Simulation summary

crystal, space group, case, method, remark, result
Ru2WV3, Cmmm, "(010) slab, 6.4 Å film", DFT-LDA, -, computed energy band gap 0.00 eV
Al8Mn5, R3m, "germanium at the aluminum position (GeAl) (next to 9 Al and 3 Mn), 1 in 16", SCAN+rVV10, doubtful, density of states within about 0.4 eV of the Fermi energy 0.543 states/eV per atom; DOS spin polarization near E_F -22.97 %; total magnetization of the cell 15.78 Bohr magnetons; largest local magnetic moment (spin contribution) 2.682 Bohr magnetons
MgCd3Se3Te, P3m1, "(11-20) surface, 4.4 Å film", r2SCAN meta-GGA, -, surface energy 0.29 J m-2
Al2Ag5Au5, C2/m, "mercury at the aluminum position (HgAl), 1 in 6", MACE-MPA-0 (machine-learned potential), -, ΔE_sub 0.95 eV
Pd3Pt3Ti2, P63/mmc, -, r²SCAN+SOC, -, density of states within about 0.4 eV of the Fermi energy 0.363 states/eV per atom
In3Se2S, C2/m, "neutral selenium on the sulfur site (SeS), 36-atom cell, from the pure elements", rVV10, -, ΔE_f 0.29 eV
CaBi2O4, Fdd2, -, MACE-MPA-0 (machine-learned potential), -, wavenumber of the lowest-lying optical phonon at the Brillouin zone centre (negative if imaginary) 42.13 cm-1
Cu2AgCo3, P3m1, "(11-20) slab, 7.7 Å film", optB88-vdW, -, total magnetic moment per atom 0.83 μ_B/atom